Q: What does r²SCAN+U give for CaCu2O3 (space group Cmmm, orthorhombic)?
A: The magnetic moment per atom is 0.00 μB/atom.

Q: What does DFT (r2SCAN) give for V2Ga (space group Cmcm, orthorhombic)?
A: The magnetic moment per atom is 0.00 μB/atom.

Q: What does r²SCAN+U give for Cs2Ba2PuO6 (space group C2/m)?
A: The magnetic moment per atom is 0.18 μB/atom.

Task: estimate the DFT (r2SCAN) result for Sc3Fe2Zn (space group P4/mmm, tetragonal).
Answer: magnetic moment per atom 0.51 μB/atom